r2SCAN+rVV10 gives antipolar orthorhombic Pbca Hf₀.₅Zr₀.₅O₂ with cation fractions of 3.12% scandium and 3.12% phosphorus (relaxed lattice parameters and positions (zero stress), one Hf₁₅Zr₁₅ScPO₆₄ SQS, no configurational averaging) an average Bader charge of Sc of 2.13 e, an average Bader charge of Hf of 2.73 e, an average Bader charge of Zr of 2.69 e, an average Bader charge of P of 3.83 e and an average Bader charge of O of -1.36 e.